{"compound": "Sr2In2O5", "space_group": "#121", "method": "DFT (r2SCAN)", "crystallographic density D_x [g cm⁻³]": 5.558, "mean distance to the closest neighbouring atom [angstrom]": 2.162, "lattice parameter along the a axis [angstrom]": 5.441, "cell parameter along the c axis [angstrom]": 9.788, "⟨d⟩ from the Sr site to its 6 NNs [angstrom]": 2.580}
{"compound": "Sc2ZrS4", "space_group": "Cmmm", "method": "DFT-PBEsol", "crystallographic density D_x [g cm⁻³]": 3.859, "mean distance to the closest neighbouring atom [angstrom]": 2.548, "lattice parameter along the a axis [angstrom]": 7.305, "b lattice parameter [angstrom]": 10.13, "cell parameter along the c axis [angstrom]": 3.598, "⟨d⟩ from the Zr site to its 6 NNs [angstrom]": 2.587}